Crystal	System	Theory	Remark	Shortest Mn-Ni distance from the solute [Å]	Shortest Mn-Al distance from the solute [Å]	Bader partial charge of the Mn impurity atom [e]	Hirshfeld magnetic moment of the Mn solute [μB]	Voronoi atomic volume of segregated Mn [Å^3]
Mn on Ni sites at the coincidence-matched interface of N-terminated wurtzite AlN(000-1) with NiAl(110)	most stable solute position, Γ = 1/0.93 atoms/nm², 8:11 interface supercell, twisted by 12.4°, AlN lattice strained 3.7% and -2.7%	DFT-r2SCAN	an idealized interface, with no sites tried inside the AlN	2.44	2.58	0.43	3.47	12.1